Simulation summary

Compound, Space group, Case, Method, Remark, Result
Al4CoCu2 (0 1 0) surface, #8, 4.1 Å thick film, r2SCAN meta-GGA, -, DOS within ~0.2 eV of EF 0.365 states/eV per atom; maximum spin magnetic moment on a single atom 1.639 μB
Fe2NbTe3, #11, "sheet, number of layers: 1", r2SCAN+rVV10, -, DOS within ~0.2 eV of EF 0.290 states/eV per atom; spin polarisation of the electronic states near the Fermi level -27.91 %; maximum spin magnetic moment on a single atom 2.848 μB
PtNi2, I41/amd, "(001) surface, 11.0 Å film", r2SCAN meta-GGA, -, DOS within ~0.2 eV of EF 1.060 states/eV per atom; spin polarisation of the electronic states near the Fermi level -78.11 %; maximum spin magnetic moment on a single atom 0.958 μB
Fe4Ni3Pd2Pt (1 1 0) surface, #99, 5.5 Å thick film, r2SCAN meta-GGA, -, DOS within ~0.2 eV of EF 0.715 states/eV per atom; spin polarisation of the electronic states near the Fermi level -50.30 %; maximum spin magnetic moment on a single atom 3.370 μB
Ir2Sc3Sn, #123, -, vdW-DF3-opt2, -, DOS within ~0.2 eV of EF 0.433 states/eV per atom
Al3Pd2RhZr3 (10-10) surface, #189, 6.2 Å thick film, BEEF-vdW, doubtful, DOS within ~0.2 eV of EF 1.118 states/eV per atom
In5NiRh4 (1 1 0) surface, #123, 8.8 Å thick film, HSE06 hybrid DFT, -, DOS within ~0.2 eV of EF 0.424 states/eV per atom
GeRh2Zn (1 1 0) surface, #123, 4.2 Å thick film, HSEsol, -, DOS within ~0.2 eV of EF 0.477 states/eV per atom
CaCuGa2Pd (1 0 0) surface, #119, 6.4 Å thick film, HISS, doubtful, DOS within ~0.2 eV of EF 0.353 states/eV per atom
GaTi3Zn2 (1 0 0) surface, #65, 5.9 Å thick film, r2SCAN meta-GGA, -, DOS within ~0.2 eV of EF 1.167 states/eV per atom
Ir3Mg2Zn3 (0 1 0) surface, #38, 11.8 Å thick film, SCAN+rVV10, -, DOS within ~0.2 eV of EF 0.512 states/eV per atom
Ca6Mg2N, Fm-3m, "(111) surface, 5.9 Å film", r2SCAN meta-GGA, -, DOS within ~0.2 eV of EF 1.002 states/eV per atom
Mg2OSc6 (1 1 1) surface, #225, 10.4 Å thick film, DFT (PBEsol), -, DOS within ~0.2 eV of EF 1.137 states/eV per atom
Hf2AlN MAX phase, P63/mmc, -, r2SCAN+SOC, -, DOS within ~0.2 eV of EF 0.330 states/eV per atom
CSV2 (11-20) surface, #166, 9.1 Å thick film, DFT (PBEsol), -, DOS within ~0.2 eV of EF 0.852 states/eV per atom
BaPdZn2, #63, -, r2SCAN-L, -, DOS within ~0.2 eV of EF 0.472 states/eV per atom
GaPdRhZn, -, "(110) film, ~8 Å thick, outermost Ga replaced by Sn", N12-SX, -, DOS within ~0.2 eV of EF 0.177 states/eV per atom
HfZr2 (10-10) surface, #191, 4.3 Å thick film, r2SCAN+D3(BJ)-ATM, -, DOS within ~0.2 eV of EF 1.522 states/eV per atom
Ag2CaMg5, #71, -, DFT (PBEsol), -, DOS within ~0.2 eV of EF 0.492 states/eV per atom
CoInRhSc (1 1 0) surface, #216, 6.6 Å thick film, MVS, doubtful, DOS within ~0.2 eV of EF 0.592 states/eV per atom
HfN4NbZr2 (11-20) surface, #160, 7.9 Å thick film, r2SCAN+SOC, -, DOS within ~0.2 eV of EF 0.417 states/eV per atom
PtPdSi4, R-3m, -, DFT-LDA, -, DOS within ~0.2 eV of EF 0.325 states/eV per atom
In2MgRh (0 0 1) surface, #63, 8.4 Å thick film, HSE06 hybrid DFT, -, DOS within ~0.2 eV of EF 0.365 states/eV per atom
Ti3GaO, Cmcm, "(110) surface, 11.8 Å film", HSE06 hybrid DFT, -, DOS within ~0.2 eV of EF 0.506 states/eV per atom
CrGeTa, -, "(10-10) film, approximately 12 Å thick, indexed in the ordered unit cell, with W on the outermost Ta sites", r2SCAN meta-GGA, doubtful, DOS within ~0.2 eV of EF 0.487 states/eV per atom; spin polarisation of the electronic states near the Fermi level -19.48 %; maximum spin magnetic moment on a single atom 3.062 μB
HfScZn2, -, "(110) film, ~9 Å thick, outermost Hf replaced by Zr", DFT (PBEsol), -, DOS within ~0.2 eV of EF 0.937 states/eV per atom
FePdRh (1 0 0) surface, #129, 4.0 Å thick film, HSE06 hybrid DFT, -, DOS within ~0.2 eV of EF 0.435 states/eV per atom; spin polarisation of the electronic states near the Fermi level -30.33 %; maximum spin magnetic moment on a single atom 3.688 μB
NiTi, P21/m, "(001) surface, 13.9 Å film", r2SCAN+rVV10, -, DOS within ~0.2 eV of EF 0.601 states/eV per atom
Au3Cu (0 0 1) surface, #59, 9.8 Å thick film, r2SCAN meta-GGA, doubtful, DOS within ~0.2 eV of EF 0.308 states/eV per atom
IrIn2BiO8, Cmmm, "(010) surface, 10.4 Å film", mBEEF, not the ground state, DOS within ~0.2 eV of EF 0.125 states/eV per atom; spin polarisation of the electronic states near the Fermi level 18.78 %; maximum spin magnetic moment on a single atom 1.064 μB
cobalt diselenide (0 0 1) surface, #227, 4.8 Å thick film, v2-sregTM, -, DOS within ~0.2 eV of EF 0.748 states/eV per atom
PdAu2Sn6, -, "(100) film, about 10 Å thick (on the ordered crystal's own axes)", DFT-LDA, doubtful, DOS within ~0.2 eV of EF 0.539 states/eV per atom